Within DFT (PBEsol), the band of the symmetric Ge-H stretch of GeH3 bonded to Ge (one mode per cell) at the reacting site after the step Ge2H6(g) → GeH3* + GeH3* (at neighbouring atoms of two dimers in one row (bare Si and bare Ge)) on otherwise H-covered Si(001)-2×1 (2.4 nm² cell) (remark: not checked against measurements; the product may have lower forms; rough, from few k-points) is found to have a total in-plane IR intensity per cell (both components added) of 5.7 km/mol.

Within DFT (PBEsol), the band of the scissor of CH2 bonded to C and Si (one mode per cell) at the reacting site after the step O-H* + Si(nPr)(OMe)3 → O-Si(nPr)(OMe)2* + MeOH on SiO2(101) (α-cristobalite, 4.9 single silanols/nm²) (in-plane cell area of 1.6 nm²) (remark: not checked against measurements; the product may have lower forms; rough, from few k-points) is found to have a total in-plane IR intensity per cell (both components added) of 0.2 km/mol.